{"formula": "amorphous Al2O3 with 7.2 OH groups/nm²", "case": "surface Al atom (bonded to 4 O, and to F of the adsorbate; 1.4 Å below the adsorbate-free surface's top heavy atom) beside reacted MoF6 (split into F5MoO (with O from the slab, with no bond to the surface) and F (on Al)), coverage 0.90 per nm²", "xc": "PBEsol ΔSCF on r2SCAN+rVV10 geometries", "remark": "its lab check passed, but had no case like this; one small patch, and a learned potential made the glass; the surface is metastable, as it has a lower form; includes a rearrangement of the slab; other products may be lower", "Al 2p3/2 binding energy shift relative to the substrate peak [eV]": 0.35}